| crystal | symmetry | case | method | result |
|---|---|---|---|---|
| KBiTe2O8 | C2/c, #15 | - | r2SCAN + spin-orbit coupling | valence-band spin-splitting energy 0.00 meV; spin-splitting coefficient α_VB 0.00 eV Å; spin-orbit-induced spin splitting in the conduction band 0.00 meV; linear spin-splitting coefficient of the conduction band 0.00 eV Å |
| La2YBi3 | I4/mmm | - | r2SCAN+rVV10 | partial DOS of La 5d states at E_F per eV and La atom 0.11; partial DOS of La 4f states at E_F per eV and La atom 0.027; partial DOS of Y 4d states at E_F per eV and Y atom 0.085; partial DOS of Bi 6s states at E_F per eV and Bi atom 0.00; partial DOS of Bi 6p states at E_F per eV and Bi atom 0.078 |
| FrBaPS4 | Pnma, #62 | - | r2SCAN+rVV10 | principal component of the electric field gradient at the phosphorus site -0.163 ×10²¹ V/m²; asymmetry parameter of the electric field gradient at P 0.57 |
| KPbPuCl6 | P42nm | - | r2SCAN+rVV10 shifted to the HSE06 gap | n(E ⊥ c) at 589 nm 1.71; refractive index n in the crystallographic c direction at λ = 589 nm 1.74 |
| Ca2Mn2O7 | P-1, #2 | - | HSE | largest sphere-integrated Mn moment magnitude 1.65 Bohr magnetons |
| Pd8SnGe2 | Immm, #71 | - | r²SCAN | ρλ figure of merit along the worst transport axis 21.8 ×10⁻¹⁶ Ω m² |
| Na2Cd3Si3O10 | C2/c, #15 | - | HSE | calculated minimum vertical gap between the valence and conduction bands 4.26 eV; calculated band gap including spin-orbit coupling 4.26 eV |
| Ta2CuSi | Amm2 | - | r²SCAN | principal component of the electric field gradient at the copper site 1.47 ×10²¹ V/m²; asymmetry parameter of the electric field gradient at Cu 0.11; abs(C_Q) for Cu 7.80 MHz; highest NQR transition frequency for Cu 3.91 MHz; principal component of the electric field gradient at the silicon site 0.76 ×10²¹ V/m²; asymmetry parameter of the electric field gradient at Si 0.50 |
| Ir2MoGa | P4/mmm | - | r²SCAN | second-order elastic constant C11 541 GPa; second-order elastic constant C12 127 GPa; second-order elastic constant C13 220 GPa; second-order elastic constant C33 376 GPa; second-order elastic constant C44 151 GPa; second-order elastic constant C66 122 GPa |
| Ti2FeAl2 | I41/amd, #141 | - | r²SCAN | Ti atomic magnetic moment μ(Ti) -0.17 Bohr magnetons; Fe atomic magnetic moment μ(Fe) 0.54 Bohr magnetons |
| Ti6Fe5 | Immm | - | r²SCAN | ρλ figure of merit along the worst transport axis 15.9 ×10⁻¹⁶ Ω m² |
| BaS2 | I4/mcm, #140 | - | r2SCAN+rVV10 | principal component of the electric field gradient at the barium site -1.87 ×10²¹ V/m²; asymmetry parameter of the electric field gradient at Ba 0.00; abs(C_Q) for Ba 10.7 MHz; highest NQR transition frequency for Ba 5.33 MHz; principal component of the electric field gradient at the sulfur site 26.6 ×10²¹ V/m²; asymmetry parameter of the electric field gradient at S 0.02 |
| Zr4TcZn3 | P4/mmm, #123 | - | r²SCAN | Im ε_inter at ħω = 0.5 eV 44; Im ε_inter at ħω = 0.75 eV 32; Im ε_inter at ħω = 1 eV 31; Im ε_inter at ħω = 1.25 eV 26; Im ε_inter at ħω = 1.5 eV 22; Im ε_inter at ħω = 2 eV 26 |
| Ir2GeSb | Pmc21, #26 | - | r²SCAN | occupation n_5d per Ir atom 8.2; occupied Ir 5d band centre relative to E_F -3.07 eV; occupation n_4s per Ge atom 1.5; occupied Ge 4s band centre relative to E_F -9.30 eV; occupation n_4p per Ge atom 2.7; occupied Ge 4p band centre relative to E_F -4.25 eV |
| K2Sn(BO3)2 | R-3m, #166 | - | r²SCAN | abs(C_Q) for O 5.89 MHz; highest NQR transition frequency for O 1.58 MHz |
| Sr2Ag3GaGe4 | P-4m2, #115 | - | r²SCAN | occupation n_4d per Ag atom 9.8; occupied Ag 4d band centre relative to E_F -5.32 eV; occupation n_4s per Ga atom 1.2; occupied Ga 4s band centre relative to E_F -6.79 eV; occupation n_4p per Ga atom 2.2; occupied Ga 4p band centre relative to E_F -4.10 eV |
| Mn(BH4)2 | I41/acd | - | r²SCAN | E_f -0.12 eV per atom |
| Sr2Ir3AuSb4 | P-4m2, #115 | - | r²SCAN | ρλ figure of merit along the worst transport axis 50.8 ×10⁻¹⁶ Ω m² |
| CsTlMgBr4 | P21/m, #11 | - | r2SCAN + spin-orbit coupling | valence-band spin-splitting energy 0.00 meV; spin-splitting coefficient α_VB 0.00 eV Å; spin-orbit-induced spin splitting in the conduction band 0.00 meV; linear spin-splitting coefficient of the conduction band 0.00 eV Å |
| MoRh3Ga2 | P4/mmm, #123 | - | r²SCAN | avg. Bader charge (Mo) 0.77 e; avg. Bader charge (Rh) -0.68 e; avg. Bader charge (Ga) 0.64 e |
| BaIn2As2 | P63/mmc, #194 | - | r2SCAN+rVV10 | volume-normalized absorption cross section of a small nanosphere in water (400–700 nm) 5.7 μm²/μm³; volume-normalized absorption cross section of a small nanosphere in water (700–1350 nm) 0.89 μm²/μm³ |
| Ca6RhAg2 | P-62m, #189 | - | r²SCAN | second-order elastic constant C11 50.8 GPa; second-order elastic constant C12 22.7 GPa; second-order elastic constant C13 29.1 GPa; second-order elastic constant C33 51.9 GPa; second-order elastic constant C44 23.4 GPa |
| K2NaNpCl6 | P21/c, #14 | - | r2SCAN+rVV10 | ΔE_hull 41 meV/atom; E_coh 3.93 eV per atom; theoretical density 3.21 g/cm3; formation energy E_f calculated with spin–orbit coupling (SOC) -2.326 eV per atom |
| CoCrGeO6 | P42nm | - | HSE | calculated minimum vertical gap between the valence and conduction bands 1.06 eV |
| SrAlSbO5 | C2/c | - | r²SCAN | abs(C_Q) for Al 2.86 MHz; highest NQR transition frequency for Al 0.813 MHz; principal component of the electric field gradient at the antimony site 3.35 ×10²¹ V/m²; asymmetry parameter of the electric field gradient at Sb 0.49; abs(C_Q) for Sb 43.9 MHz; highest NQR transition frequency for Sb 12.6 MHz |
| NiSbO(PO4)2 | Pnma, #62 | 121Sb Mössbauer effect | r²SCAN | Sb isomer shift relative to InSb 8.97 mm/s; Sb quadrupole coupling constant 5.69 mm/s; principal component of the electric field gradient at the antimony site -13.0 ×10²¹ V/m²; asymmetry parameter of the electric field gradient at Sb 0.18 |
| Mg2ZnInGa | P21/m, #11 | - | r²SCAN | Re(ε) at 633 nm -21; imaginary dielectric function ε_2(633 nm) 31 |
| YAuGa2 | Cmcm, #63 | - | r²SCAN | Re(ε) at 633 nm 3.7; imaginary dielectric function ε_2(633 nm) 25 |
| ordered Zr1.5Ti0.5Zn | P4/mmm, #123 | - | r²SCAN | normalized volume derivative of the magnetic moment, (V/M)(dM/dV) 0.83; bulk modulus −V(∂P/∂V) 105 GPa |
| AgV3O8 | C2/m, #12 | - | r²SCAN | ΔE_hull 70 meV/atom; E_coh 5.46 eV per atom; theoretical density 3.86 g/cm3 |
| Zr2Ru5ZnB2 | P4/mbm, #127 | - | r²SCAN | partial DOS of Zr 4d states at E_F per eV and Zr atom 0.48; partial DOS of Ru 4d states at E_F per eV and Ru atom 1.02; partial DOS of Zn 3d states at E_F per eV and Zn atom 0.069; partial DOS of B 2p states at E_F per eV and B atom 0.12 |
| C8H10N14O4 | P-1, #2 | - | r2SCAN+rVV10 | electron effective mass along the a axis 1.3 m0 |